First-principles data

According to r²SCAN, Rb₂ClF₆ (I4/mmm, #139) has a minimum chlorine–fluorine bond distance d_min of 1.79 Å and a minimum rubidium–fluorine bond distance d_min of 2.87 Å.